With RPBE, we obtain for a •N=Si2 center near the Si3N4 interface with polar Al0.25Ga0.75N surfaces (2.7 Å into the amorphous Si3N4 from interface 1, the metal face, (0001), of Al0.25Ga0.75N against Si3N4, total charge 0, reaction: N• + H2 → N-H + H) (remark: one path at one site in one model; not checked against measurements) a reaction energy referenced to isolated reactants, with the products fully separated of 0.16 eV.

With DFT (r2SCAN), we obtain for a Si dangling bond (backed by three Si, a centre of the Pb family) near the interface of SiO2/Si(110) interface (0.8 Å into the Si from interface 2, total charge 0, reaction: Si• + H2 → Si-H + H) (remark: one path at one site in one model; the same calculation in HSE06 missed its lab check) a reaction energy referenced to isolated reactants, with the products fully separated of 1.34 eV.

Calculations on an As dangling bond (backed by one Al, one Ga and one In) near the interface of Al2O3 on As-terminated In0.5Ga0.5As(001) (1.1 Å into the In0.5Ga0.5As from interface 1, the upper As-terminated (001) face of In0.5Ga0.5As against Al2O3, total charge 0, reaction: As• + H2 → As-H + H) with RPBE (remark: one path at one site in one model; not checked against measurements) yield a reaction energy referenced to isolated reactants, with the products fully separated of 2.02 eV.